1. Pt2IrCeSi2 [Cmmm]: GGA-PBE net spin moment 0.2 μ_B/atom
2. Li2SrTiO4 [I4mm]: r2SCANh net spin moment 0.0 μ_B/atom
3. CsCl-type CsBr [Pm-3m]: r2SCAN0 net spin moment 0.0 μ_B/atom
4. PbCa [Cmcm]: r²SCAN net spin moment 0.0 μ_B/atom
5. CsMgSbF6 [F-43m]: HSE net spin moment 0.0 μ_B/atom
6. AuMgLaLi [F-43m]: r²SCAN net spin moment 0.2 μ_B/atom
7. TaIr7 [Fm-3m]: r²SCAN net spin moment 0.0 μ_B/atom
8. PdBrCl [P21/m]: r2SCAN+rVV10 net spin moment 0.0 μ_B/atom
9. Sr6NiI10 [P-1]: r²SCAN net spin moment 0.0 μ_B/atom
10. HoSBr [Pmmn]: r2SCAN+rVV10 (remark: 4f moments left out) net spin moment 0.0 μ_B/atom
11. Ta2NiBa3O9 [P-3m1]: r2SCAN+U net spin moment 0.0 μ_B/atom
12. ScNi2Si2 [I4/mmm]: GGA-PBE net spin moment 0.0 μ_B/atom